Calculated properties

Al/Mo co-substituted Hf0.5Zr0.5O2 (monoclinic, P21/c) with cation fractions of 12.5% and 6.25%, respectively (stress-free, one quasi-random Hf13Zr13Al4Mo2O64 cell) was studied in r2SCAN+rVV10 (remark: not checked against measurements), where its mean electronic dielectric constant equals 4.77.
Within optB88-vdW//rev-vdW-DF2, cleavage of SiH3Cl* into SiH3* + Cl* on a δ-Ni2Si(100) slab (cell axes b < a < c) terminated by Ni and pre-covered by 13.4 Si per nm² (1.05 nm² cell) (remark: the same calculation in rev-vdW-DF2 missed its lab check on clean surfaces' barriers) is found to have an activation barrier relative to the adsorbed reactant of 0.62 eV and a transition-state energy relative to the gas-phase reactant of 0.17 eV.
the reaction Ni(dmap)2* → Ni(CH3N(CH3)CH2C(CH3)O)(dmap)* + H* on Ni/Si-terminated NiSi(111) precovered with 2.6 H per nm² (1.54 nm² cell, dmap: 1-dimethylamino-2-propoxide) was studied in harmonic transition-state theory on r2SCAN+rVV10//rev-vdW-DF2 (remark: the same calculation in rev-vdW-DF2 missed its lab check on clean surfaces' barriers; the layer rearranges into a higher form than its reference, and a lower one may exist; may be too fast, as any rise to the separated fragments isn't counted), where its decadic logarithm of the forward rate coefficient in s⁻¹ at 200 °C equals -5.4, its decadic logarithm of the forward rate coefficient in s⁻¹ at 300 °C equals -2.2, its decadic logarithm of the forward rate coefficient in s⁻¹ at 400 °C equals 0.1 and its common logarithm of the reaction probability per surface collision from the gas phase at 300 °C, layer blocking not included equals 0.0.
Within rev-vdW-DF2, outward migration of oxygen at the Al/Ru-terminated (110) surface of RuAl (the most weakly bound atom of an adsorbed layer of 10.5 O atoms/nm² (8 per cell), with the others left on the surface, from its most stable site up to 2.15 Å deep to that on the surface) (remark: not checked against measurements; the saddle leads to a state with another adatom moved) is found to have an energy barrier for the entire pathway, neglecting zero-point vibrational energy of 0.45 eV, a ΔZPE‡ of -0.01 eV and an attempt frequency at 300 °C of 5.6e+12 s⁻¹.
Within LAK on r2SCAN geometries, an O atom (neighbours Ga at 1.87 Å (which has 4 O), Ga at 1.90 Å (5 O), In at 2.16 Å (3 O); 2.65 Å from the defect) at an O vacancy with one H 2.3 Å away (charge 0; as H on metal; the missing O was bonded to 2 In and 1 Ga; the metals nearest to the vacant site are Ga at 1.7 Å, In at 1.8 Å, In at 2.5 Å, Ga at 2.9 Å and Zn at 3.1 Å) in amorphous 2:3:1 indium-gallium-zinc oxide (remark: a learned potential made the glass; this form is never the stable one in HSE06) is found to have an integrated s spin density within the atom's PAW sphere of 0.007 electrons and an α minus β p-electron population in the atom's PAW sphere of 0.038 electrons.
Within rev-vdW-DF2, the band of the antisymmetric C-H stretch of CH3 bonded to N (the higher in wavenumber of 2 such; 2 modes per cell) at the reacting site before the step O-Hf(C5H5)(NMe2)(OH)* + H2O → O-Hf(C5H5)(OH)2* + HNMe2 (earlier: HfCp(NMe2)3 binds at O-H and loses NMe2 as HNMe2, then H2O replaces the grafted group's NMe2 with OH, releasing HNMe2) on α-cristobalite SiO2(101) with 4.9 single silanols per nm² (1.6 nm² cell) is found to have an average length of the stretching bonds of 1.101 angstrom.
The Ga interstitial in rhombohedral lanthanum aluminum oxide in R-3c (in the lowest form on its migration path) was studied in r²SCAN (remark: rough, as the host's stress is far from linear; a rival form or path lies close; not checked against measurements), where its lowest principal value of the elastic dipole tensor for q = +3, EF = E_VBM (positive = expansive) equals 17.6 eV, its intermediate principal component of the defect elastic dipole in charge state +3, Fermi energy at the valence-band maximum, positive for a defect that expands the host equals 19.3 eV and its largest principal value of the elastic dipole tensor in charge state +3 with the Fermi level at the VBM (positive for lattice expansion) equals 41.7 eV.
An O atom (bonded to 1 Ga and 3 Zn; 3.19 Å from the defect) at interstitial H (charge -1; as H on metal; nearest metals In at 2.0 Å, In at 2.0 Å, Zn at 2.6 Å, Zn at 3.0 Å and Ga at 3.2 Å) in amorphous 5:1:3 indium-gallium-zinc oxide was studied in r²SCAN (remark: not checked against measurements; a learned potential made the glass; usually not the lowest form at this charge; without the cell's charged background, about 0.2 eV higher per unit of positive charge; with the core hole its sign may differ), where its initial-state ΔBE(O 1s) vs. the O mean in the defect-free film equals 0.64 eV and its O 1s BE shift (initial state only, same atom, defective minus pristine) equals 0.00 eV.
Within HSE, a B-on-Mg substitution neighboring a N-on-O substitution in B1 magnesia (charge -1, spin 1/2, about Cs symmetry, nucleus: Mg with 5 O at 2.02 to 2.15 Å, 1 N at 2.09 Å and 1 B at 2.38 Å, 2.38 Å from the atom with the most spin) (remark: this charge is never the stable one; the isotropic part lacks core polarization) is found to have a ²⁵Mg A-tensor eigenvalue closest to zero of -5.61 MHz, a ²⁵Mg A-tensor eigenvalue ranked second by absolute value of -5.74 MHz and a largest-magnitude principal value of the ²⁵Mg hyperfine tensor of -6.11 MHz.
WF6 on a-Si3N4 with 4.3 F and 4.3 NH per nm² (coverage 0.86 per nm², intact) was studied in r2SCAN+rVV10 (remark: one small patch, and a learned potential made the glass; the surface is metastable, as it has a lower form; at best metastable, as a reacted form is lower in r2SCAN+rVV10), where its slab deformation energy equals 0.37 eV, its ΔE_def of the adsorbate equals 1.20 eV, its interaction energy of the deformed adsorbate and surface equals -2.10 eV and its E_ads,nl (nonlocal dispersion part of the adsorption energy) equals -0.36 eV.
Within HSE, substitutional Si on the C site near the SiO2/4H-SiC(11-20) interface (0.5 Å into the 4H-SiC from interface 1, at a site bonded to 4 Si) (remark: one site in one model; a metastable level; includes a wider rearrangement of the stack; involves a charge that breaks a bond of the interface's own; this method missed its lab check) is found to have a -1/-2 CTL referenced to the 4H-SiC VBM of 2.83 eV, a depth of the -1/-2 charge transition level below the conduction band edge of 4H-SiC of 0.30 eV, an Et − Ev (-1/-2), a-SiO2 of 5.24 eV and a (-1/-2) charge transition level below the CBM of amorphous SiO2 of 2.23 eV.
An O atom (bonded to 3 In and 1 Zn; 2.84 Å from the defect) at an O vacancy (charge 0; the missing O was bonded to 2 In and 1 Zn; nearest metals In at 1.5 Å, In at 1.9 Å, Zn at 2.1 Å, Zn at 3.6 Å and In at 3.6 Å) in amorphous indium-zinc oxide (2:1 In:Zn) was studied in r²SCAN (remark: such values missed their lab check; a learned potential made the glass; includes a lasting rearrangement of the glass), where its ¹⁷O NMR quadrupolar coupling parameter C_Q equals 2.66 MHz and its asymmetry parameter η of the electric field gradient tensor equals 0.15.
Interstitial N next to a vacancy of Zr in Zr2Si in I4/mcm was studied in r²SCAN (remark: not checked against measurements), where its ΔEf relative to the most stable N site (Zr-rich limit set by E_f = 0 for a native defect) equals 4.95 eV, its ΔEf relative to the most stable N site (Si-rich limit set by E_f = 0 for a native defect) equals 2.71 eV and its E_f − E_f,min for N sites at mid-range chemical potentials equals 3.71 eV.
A F-on-O substitution neighboring a Nb-on-Hf substitution in monoclinic hafnium dioxide in P21/c (charge -1, spin 1/2, on the O site with 3 Hf at a mean 2.08 Å, about C1 symmetry) was studied in PBEsol on HSE06 geometries (remark: this charge is never the stable one), where its total spin population on the F atoms equals 0.02 electrons, its total spin population on the Hf atoms equals 0.00 electrons, its total spin population on the Nb atoms equals 0.79 electrons and its total spin population on the O atoms equals 0.19 electrons.
Within r²SCAN, a F-on-O substitution neighboring the H interstitial in wurtzite beryllia in P63mc (charge -2, Cs symmetry, atom: the defect's F, with 3 Be as neighbours) is found to have a largest principal self-force constant with all other atoms frozen of 35.9 eV/Å², a self-force constant along the middle principal axis with the rest of the lattice frozen of 7.51 eV/Å² and an on-site force constant along the softest direction (all other atoms fixed) of 4.51 eV/Å².
Within r2SCAN+rVV10, SiMe3(NHSiMe3) adsorbed on bare wurtzite ZnO(10-10) (coverage 0.54 per nm², intact) (remark: at best metastable, as a reacted form is lower in r2SCAN+rVV10) is found to have a Bader charge on the adsorbate (net, positive for electron loss) of 0.16 e and a VL shift upon adsorption of -0.84 eV.
the cleavage by aqueous HF of the Ti–N bond in a TiF3-NH2 cluster modeling the oxidized surface of titanium nitride (3 further explicit waters, etchant at 1 mol/L, a path on which the metal first binds the new group) was studied in B3LYP-D4/C-PCM (remark: this method missed its lab check; the metal has fewer neighbors than in many solids, so may react far more easily than its film; the metal may hold too few waters; ωB97M-V's barriers on metals are below measured ones), where its free-energy increase ΔG at 25 °C between the two states identified by ωB97M-V as setting the barrier equals 58.7 kJ/mol.
Within binary-encounter-Bethe (BEB) theory on G0W0 levels//ωB97X-D3(BJ), gaseous NBr3 (name: nitrogen tribromide) (remark: not checked against measurements) is found to have an E(σ_max) for electron-impact ionization of 64 eV.
A Ta-on-Al substitution in Ni2Al3 in P-3m1 (the lowest of the inequivalent sites) was studied in r²SCAN, where its q_Bader(Ta) equals 1.10 e, its local magnetic moment on Ta equals 0 μ_B, its V_rel equals 5.6 Å³, its minimum Ta-Ni distance equals 2.44 angstrom and its minimum Ta-Al distance equals 2.81 angstrom.
Within r2SCAN+rVV10, the ligand transfer F* + HCl → Cl* + HF, which hands Cl to a top Y atom (originally bonded to 8 F) on YF3(010) surface (1.66 nm² cell) (remark: not checked against measurements) is found to have an E(most strongly bound state found) − E(separated reactants) of -0.85 eV and a ΔE (most strongly bound state found → separated products) of 0.96 eV.
Within DD-RSH-CAM, the W interstitial in ordered In0.25Al0.75P in P-43m (an ordered alloy) (remark: a lower state may be missing; this method missed its lab check) is found to have a most positive stable charge state of 3 e and a lowest stable defect charge state of 0.00 e.
the planar-constrained layered hexagonal phase of AlN with 4.17% of the cations replaced by Si and 4.17% of the anions by C (stress-free, one quasi-random Al46Si2C2N46 cell) was studied in r2SCAN+rVV10 (remark: not checked against measurements), where its lattice parameter a equals 3.284 angstrom and its cell parameter c equals 4.154 angstrom.
An Al-on-La substitution neighboring a Zr-on-La substitution in hexagonal lanthanum(III) oxide (charge 0, spin 1/2, about Cs symmetry, nucleus: O with 1 Al at 1.78 Å, 1 Zr at 2.34 Å and 2 La at 2.51 Å, 2.34 Å from the atom with the most spin) was studied in HSE (remark: this charge is never the stable one), where its net p-electron spin within the atom's projector augmented-wave sphere equals 0.008 electrons.
Within r2SCAN on r2SCAN+rVV10 geometries, the reaction In-O + H2 → In-H + H-O of one molecule with one In-O bond in In2O3 with an amorphous structure (lowest found in a search over such bonds) (remark: the same calculation in r2SCAN+rVV10 missed its lab check on reaction energies; a learned potential made the glass; the search is unsure in glasses with a metal; reducing the cations instead may be far more favourable; the attacked bond doesn't fully break) is found to have an energy of reaction from the separated gas molecule and glass, negative when energetically favored of -0.32 eV.
Within r²SCAN, an O atom (bonded to 1 In, 1 Ga and 2 Zn at 1.81 to 2.48 Å) in amorphous 1:3:2 indium-gallium-zinc oxide (defect-free, quenched sample 8) (remark: such values missed their lab check; a learned potential made the glass) is found to have a ¹⁷O NMR quadrupolar coupling parameter C_Q of -2.51 MHz and an asymmetry parameter η of the electric field gradient tensor of 0.60.
Ni on Nb's site in NbSi2 in P6222 (rich limits set by the pure elements or spontaneous vacancies, ignoring other compounds) was studied in PBEsol on r2SCAN geometries (remark: not checked against measurements), where its solution energy of Ni under Nb-rich conditions, relative to bulk Ni equals 2.32 eV and its solution energy of Ni under Si-rich conditions, relative to bulk Ni equals 0.34 eV.
F_O in a stack of (001)-oriented m-HfO2 between (111)-oriented TiN electrodes (8.4 Å from the electrode's outer plane at interface 1, in the monoclinic HfO2, at a site bonded to 3 Hf, 6.3×10¹³ per cm²) was studied in r²SCAN (remark: one site in one model; not checked against measurements), where its defect formation energy at the electrode Fermi level, referenced to F2 and O2 molecules equals 0.87 eV.
The reaction Ga(CH3)3(g) → Ga(CH3)2* + CH3* (dissociative adsorption; Ga(CH3)2 goes to the As atom and CH3 to the Ga atom) at two bonded surface atoms (bare Ga and bare As) on clean GaAs(110) under −1.5% biaxial strain (1.31 nm² cell) was studied in RPBE//r2SCAN+rVV10 (remark: not checked against measurements), where its pre-reaction adsorption energy, negative when bound equals 0.25 eV and its reaction energy relative to the separated reactants equals -0.04 eV.
A N-on-O substitution neighboring an Al-site vacancy in θ-aluminium oxide (charge -2, spin 1, on the Al site with 4 O at a mean 1.77 Å and the O site with 3 Al at a mean 1.83 Å, about Cs symmetry, nucleus: O with 3 Al at 1.76 to 1.85 Å, 2.7 Å from the atom with the most spin, mean of 2 alike) was studied in DD-PBE0 on HSE06 geometries, where its ¹⁷O hyperfine coupling (Axx + Ayy + Azz)/3 equals -5.39 MHz, its electron–nuclear dipolar coupling constant T for ¹⁷O (A∥ = A_iso + 2T) equals -2.05 MHz, its ¹⁷O CQ equals 4.09 MHz and its Voronoi spin population of the atom equals 0.020 electrons.
Within HSE, a Co-on-Ti substitution in anatase titania in I41/amd (charge +1, spin 1, about Cs symmetry, nucleus: Co with 6 O at 1.77 to 1.94 Å, part of the defect and with the most spin) (remark: a lower, rearranged state exists) is found to have a Voronoi spin population of the atom of 0.946 electrons, a net p-electron spin within the atom's projector augmented-wave sphere of 0.004 electrons and an atomic d spin population ρd (PAW sphere) of 0.923 electrons.
Within DD-PBE0 on HSE06 geometries, Be on Si's site in 4H-SiC in P63mc (4H polytype, charge -1, spin 1/2, on the hexagonal site of Si, about Cs symmetry, nucleus: C with 1 Be at 1.83 Å and 3 Si at 1.84 to 1.85 Å, 3.23 Å from the atom with the most spin) is found to have a ¹³C Fermi contact term a of 6.33 MHz, a dipolar ¹³C hyperfine coupling constant T (A∥ = a_iso + 2T) of 3.54 MHz and a Voronoi spin population of the atom of 0.031 electrons.
Within CCSD(T)//ωB97X-D3(BJ), the Ru(CO)2(NH3)⁺ + CO + 2e⁻ channel in electron ionization of gas-phase Ru(CO)3(NH3) (remark: not checked against measurements; a large triples correction) is found to have a thermochemical threshold Eth(0 K) of 8.40 eV.